First-principles data

Task: estimate the HSE06 + Boltzmann transport with a constant mean free path result for beta-SrSi2 (crystal structure from r2SCAN) (remark: the same calculation in r2SCAN missed its lab check).
Answer: apparent carrier concentration from the magnitude of the mean Hall coefficient at 295 K 5.80 ×10²² cm⁻³ and Hall mobility per nm of mean free path at 295 K 0.438 cm²/Vs

Q: What does HSE06 + Boltzmann transport with a constant mean free path give for PdH [Fm-3m] (r2SCAN structure) (remark: the same calculation in r2SCAN missed its lab check; the lattice has imaginary phonons at 295 K in one or more functionals)?
A: The apparent carrier concentration from the magnitude of the mean Hall coefficient at 295 K is 24.7 ×10²² cm⁻³ and the Hall mobility per nm of mean free path at 295 K is 0.281 cm²/Vs.

Task: estimate the r2SCAN + spin-orbit coupling + Boltzmann transport with a constant mean free path result for Heusler SnPd2Lu (crystal structure from r2SCAN) (remark: the same calculation in r2SCAN missed its lab check).
Answer: apparent carrier concentration from the magnitude of the mean Hall coefficient at 295 K 1.81 ×10²² cm⁻³ and Hall mobility per nm of mean free path at 295 K 2.49 cm²/Vs

Task: estimate the LAK + Boltzmann transport with a constant mean free path result for PbHf2C MAX phase (crystal structure from r2SCAN) (remark: the same calculation in r2SCAN missed its lab check; so anisotropic that a polycrystal's value can lie far from the mean).
Answer: apparent carrier concentration from the magnitude of the mean Hall coefficient at 295 K 5.19 ×10²² cm⁻³ and Hall mobility per nm of mean free path at 295 K 0.917 cm²/Vs

Task: estimate the r2SCAN + spin-orbit coupling + Boltzmann transport with a constant mean free path result for Mo2SbS2 [P21/m] (r2SCAN structure, axes b < a < c) (remark: the same calculation in r2SCAN missed its lab check; so anisotropic that a polycrystal's value can lie far from the mean).
Answer: apparent carrier concentration from the magnitude of the mean Hall coefficient at 295 K 1.46 ×10²² cm⁻³ and Hall mobility per nm of mean free path at 295 K 1.52 cm²/Vs

Task: estimate the r2SCAN + spin-orbit coupling + Boltzmann transport with a constant mean free path result for Tl11Cd2Cs5 [Amm2, #38] (r2SCAN-relaxed structure, a < c < b) (remark: the same calculation in r2SCAN missed its lab check; so anisotropic that a polycrystal's value can lie far from the mean).
Answer: apparent carrier concentration from the magnitude of the mean Hall coefficient at 295 K 0.0470 ×10²² cm⁻³ and Hall mobility per nm of mean free path at 295 K 10.7 cm²/Vs

Q: What does LAK + Boltzmann transport with a constant mean free path give for TiS [P-6m2, #187] (crystal structure from r2SCAN) (remark: the same calculation in r2SCAN missed its lab check)?
A: The apparent carrier concentration from the magnitude of the mean Hall coefficient at 295 K is 0.189 ×10²² cm⁻³ and the Hall mobility per nm of mean free path at 295 K is 3.57 cm²/Vs.

Task: estimate the HSE06 + Boltzmann transport with a constant mean free path result for Ir3LaGe2 [P6/mmm, #191] (crystal structure from r2SCAN) (remark: the same calculation in r2SCAN missed its lab check; so anisotropic that a polycrystal's value can lie far from the mean).
Answer: apparent carrier concentration from the magnitude of the mean Hall coefficient at 295 K 2.19 ×10²² cm⁻³ and Hall mobility per nm of mean free path at 295 K 1.60 cm²/Vs

Task: estimate the r2SCAN + Boltzmann transport with a constant mean free path result for CoMoB [Pnma, #62] (crystal structure from r2SCAN, cell edges b, a, c in order of increasing length) (remark: this method missed its lab check; the bands' parts of the mean Hall coefficient nearly cancel, so unequal scattering could change even its sign).
Answer: apparent carrier concentration from the magnitude of the mean Hall coefficient at 295 K 1.26 ×10²² cm⁻³ and Hall mobility per nm of mean free path at 295 K 1.42 cm²/Vs

Task: estimate the PBEsol + Boltzmann transport with a constant mean free path result for YB4 [P4/mbm, #127] (crystal structure from r2SCAN) (remark: the same calculation in r2SCAN missed its lab check; so anisotropic that a polycrystal's value can lie far from the mean).
Answer: apparent carrier concentration from the magnitude of the mean Hall coefficient at 295 K 1.08 ×10²² cm⁻³ and Hall mobility per nm of mean free path at 295 K 1.90 cm²/Vs

Task: estimate the HSE06 + Boltzmann transport with a constant mean free path result for LaB2C2 [P4/mbm, #127] (crystal structure from r2SCAN) (remark: the same calculation in r2SCAN missed its lab check).
Answer: apparent carrier concentration from the magnitude of the mean Hall coefficient at 295 K 2.13 ×10²² cm⁻³ and Hall mobility per nm of mean free path at 295 K 1.74 cm²/Vs

Task: estimate the r2SCAN + spin-orbit coupling + Boltzmann transport with a constant mean free path result for Rh5B4 [P63/mmc] (r2SCAN structure) (remark: the same calculation in r2SCAN missed its lab check).
Answer: apparent carrier concentration from the magnitude of the mean Hall coefficient at 295 K 2.40 ×10²² cm⁻³ and Hall mobility per nm of mean free path at 295 K 1.61 cm²/Vs